Computed values

Sr2CrVO6 in No. 123, P4/mmm order with 67% unlike pairs by PET-OMat-S (machine-learned potential) -> cell volume per atom 12 Å^3/atom